Simulation summary

formula; space group; system; method; remark; result
Sc2InS; R3m; (11-20) surface, 7.0 Å film; r²SCAN+SOC; -; WF 2.96 eV
Sc2RuAgC; P4/mmm; B substituting for C, 1 in 6; GGA-PBEsol; -; substitution energy E_sub 1.01 eV
Mg6IrZn; I4/mmm; Pt substituting for Ir, 20% Pt; HSE12s; -; DOS within ~0.4 eV of EF 0.264 states/eV per atom
orthorhombic La2SSe2; Cmcm; -; BEEF-vdW; -; "lowest photon energy hν with α ≥ 10 μm⁻¹ 2.348 eV; 589 nm reflectivity 30.05 %; index of refraction at 589 nm 3.408; imaginary part of the refractive index at 589 nm 0.235; index of refraction at 193 nm 1.860; imaginary part of the refractive index at 193 nm 1.988"
tetragonal In5NiPd4(101); P4/mmm; slab thickness = 12.6 Å; r²SCAN+rVV10; -; calculated energy gap 0.00 eV
TaPd3; P21/m; (100) surface, 9.5 Å film; GGA-PBEsol; -; γ_surf 2.11 J m-2
Zn2BaSb2; -; (100)-cut slab, ~13 Å thick, indexed on the ordered crystal's axes, outermost Zn replaced by Hg; GGA-PBEsol; -; "mean nearest-neighbour (NN) spacing 2.847 angstrom; distance between the outermost atomic planes 11.13 angstrom; substituent–host nearest-neighbor distance in the film 2.757 angstrom"
YLuH2O2S2; Pm; -; MS-PBEl; -; volume per atom 15.4 Å^3/atom
Ti3VO8; Immm; -; PET-OMat-S (machine-learned potential); -; volume per atom 10.6 Å^3/atom
V2WSi6; C222; (001) surface, 6.4 Å film; HSE06 hybrid DFT; -; calculated energy gap 0.00 eV
TaNb6C3N4; Cm; O substituting for N (site 4 of 4), 1 in 12; r2SCAN meta-GGA; -; substitution energy E_sub -2.20 eV
orthorhombic ZnCuPd3; Cmcm; Vac_Pd^× center (site 2 of 3), 30-atom host supercell, chemical potentials taken from the elemental phases; GGA-PBEsol; -; formation energy E_f 1.48 eV
tetragonal ZnPd14Nb; P4/mmm; Vac_Pd^× center (site 3 of 5), 32-atom host supercell, chemical potentials taken from the elemental phases; r²SCAN+D3(BJ)-ATM; -; formation energy E_f 1.66 eV
monoclinic Ag2Ca3Ba2(110); C2/m; slab thickness = 4.2 Å; MS0; doubtful: it includes the strain energy of another functional's geometry; γ_surf 0.50 J m-2
Sc2RuSn; P4/mmm; -; SCAN+rVV10; -; average Fermi velocity 5.622 10⁵ m/s
tetragonal In7Pd2Ca(100); I4/mmm; slab thickness = 4.6 Å; HSE12; doubtful: it includes the strain energy of another functional's geometry; γ_surf 0.78 J m-2